| Compound | Space group | System | Functional | Remark | Stable dopant charge state q (the only one) [e] |
|---|---|---|---|---|---|
| alpha-tin monoxide | No. 129 | Sr incorporated on the Sn sublattice (Sr_{Sn}) | DD-RSH-CAM | this method missed its lab check | 0.00 |